First-principles data

the vanadium molybdenum oxide V3MoO8 (Cmmm) was studied in r2SCAN, where its density equals 5.13 g/cm³ and its cohesive energy of the solid equals 6.03 eV atom⁻¹.
the cerium yttrium aluminum oxide CeYAl2O6 (Pmc2_1) was studied in PBE, where its density equals 5.84 g/cm³, its formation energy with respect to competing phases equals 32 meV atom⁻¹ and its cohesive energy of the solid equals 6.64 eV atom⁻¹.